Simulation summary

SrMg₈Ir₄ (No. 139) by HISS -> density of states within about 0.4 eV of the Fermi level 0.411 states/eV per atom
Hg₃ZnSeTe₃ (No. 25) by DFT-r2SCAN -> shear modulus (Hill average) 15.58 GPa, Young's modulus (Hill average) 41.87 GPa, Poisson's ratio (Hill average) 0.343, longitudinal speed of sound in a polycrystal 2.993 km/s, transverse speed of sound in a polycrystal 1.462 km/s, elastic Debye temperature 153.8 K
CoPdPt₃Ni₄ (No. 42) by DFT-r2SCAN -> density 14.03 g/cm³, mean distance to the nearest neighbour 2.571 Å, lattice constant a 3.695 Å, lattice constant b 11.23 Å, lattice constant c 11.23 Å, mean distance from Pt to its 12 nearest neighbours 2.647 Å
MgFe₂ (No. 227), neutral iron-on-magnesium antisite, 24-atom supercell by GAM -> density of states within about 0.4 eV of the Fermi level 0.960 states/eV per atom, spin polarisation near the Fermi level -63.56 %, net spin moment of the cell 44.42 μB, largest spin moment on one atom 3.039 μB
Ta2Ni3 (P4/nmm), (110) surface, 8.9 Å film by DFT-r2SCAN -> density of states within about 0.2 eV of the Fermi level 0.578 states/eV per atom
Zr₂AgIn (No. 123) by DFT-r2SCAN -> lattice constant a 3.138 Å, lattice constant c 8.458 Å
Heusler TiFe₂Si by SevenNet-l3i5 (machine-learned potential) -> longitudinal speed of sound in a polycrystal 7.186 km/s, transverse speed of sound in a polycrystal 3.359 km/s, elastic Debye temperature 498.4 K
Li₄HfTi₃Rh₄Pb₄ (No. 215) by LAK -> formation energy -0.38 eV/atom
CaRh₂GaSi (No. 129), (100)-oriented surface, film thickness 6.2 Å by DFT-HSE06 -> density of states within about 0.2 eV of the Fermi level 0.349 states/eV per atom
tetragonal BiOBr (P4/nmm), sheet, 2 layers by DFT (LDA) -> electron affinity 5.07 eV
Ti₄NbCN₄ (No. 160), neutral vacant nitrogen site (site 1 of 4), 40-atom host supercell, chemical potentials taken from the elemental phases by DFT-PBEsol (remark: doubtful) -> formation energy 2.89 eV
Mg₆FeO₈ (No. 225), fluorine-for-oxygen substitution (5-fold site), 1 of 16 replaced by DFT (LDA) -> density of states within about 0.4 eV of the Fermi level 0.274 states/eV per atom, spin polarisation near the Fermi level -90.08 %, net spin moment of the cell 4.998 μB, largest spin moment on one atom 2.715 μB
Ru3Rh (Imm2), (100) surface, 4.0 Å film by DFT-r2SCAN -> density of states within about 0.2 eV of the Fermi level 1.628 states/eV per atom
CdZnS₂ (No. 26), (010)-oriented surface, film thickness 6.9 Å by HISS (remark: doubtful: it includes the strain energy of another functional's geometry) -> surface energy 0.44 J/m2
delta-WN, ruthenium-for-tungsten substitution, 1 of 18 replaced by DFT-r2SCAN -> density of states within about 0.4 eV of the Fermi level 0.436 states/eV per atom
UCdO4 (Cmmm), (010) surface, 7.1 Å film by DFT-HSE06 -> mean distance to the nearest neighbour 2.069 Å, distance between the film's outermost nuclei 6.187 Å, shortest distance between two atoms 1.966 Å
Ti₂As, film with its surfaces parallel to the (001) planes, thickness: approx. 14 Å by DFT-PBEsol -> density of states within about 0.2 eV of the Fermi level 1.038 states/eV per atom
In₇GaTe₈ (No. 5), neutral vacant tellurium site (site 4 of 4), 32-atom host supercell, chemical potentials taken from the elemental phases by DFT (LDA) (remark: doubtful: it includes the strain energy of another functional's geometry) -> formation energy 1.55 eV
InGa3P2As2 (R3m), neutral As interstitial, 48-atom cell by DFT-HSE06 (remark: doubtful) -> computed widest gap near the Fermi level 0.320 eV
SrMgCuF₈ (No. 8) by DFT-PBEsol -> formation energy -2.41 eV/atom
Hf2SnS4Se2 (P3m1), neutral S vacancy (site 3 of 4), 36-atom cell, from the pure elements by PET-MAD-S 1.6+D3(BJ) (machine-learned potential) -> formation energy 2.08 eV
Mg₃BN₃ (No. 123), carbon-for-boron substitution, 1 of 8 replaced by DFT-r2SCAN -> computed widest gap near the Fermi level 0.595 eV, computed gap between filled and empty levels 0.000 eV
GaAl2N3, (010) film, about 14 Å thick ({110} on the underlying cubic axes) by HSEsol -> ionization potential 6.60 eV
Mn₄IrPt₃Sn₄ (No. 215) by DFT-PBEsol -> bulk modulus 124 GPa
TaCoAl₂ (No. 123), (110)-oriented surface, film thickness 10.0 Å by DFT-PBEsol (remark: doubtful) -> magnetic moment 0.09 μB/atom
Ge₃AsO₄F₃ (No. 146) by rev-vdW-DF2 -> volume 16.7 Å³/atom
ZrV₂Ga₄ (No. 139), (101)-oriented surface, film thickness 12.0 Å by DFT-HSE06 (remark: doubtful: it includes the strain energy of another functional's geometry) -> surface energy 1.66 J/m2
SrScSn (P4/nmm), (100) surface, 11.9 Å film by DFT-r2SCAN -> mean distance to the nearest neighbour 3.129 Å, distance between the film's outermost nuclei 9.620 Å, shortest distance between two atoms 2.876 Å
La3AlO (Pm-3m), S substituting for O, 1 in 8 by DFT-HSE06 -> density of states within about 0.4 eV of the Fermi level 0.516 states/eV per atom
La₂Ni₃IrGe₄ (No. 115), manganese-for-nickel substitution (5-fold site), 1 of 12 replaced by SevenNet-l3i5 (machine-learned potential) -> substitution energy 1.04 eV
Na₄H₄ClF₇ (No. 8) by DFT-PBEsol (remark: doubtful) -> hole mass (harmonic mean over directions) 5.460 m_e
BiSb₅SeTe₈ (No. 1) by evGW@r2SCAN -> computed widest gap near the Fermi level 0.488 eV, computed gap between filled and empty levels 0.488 eV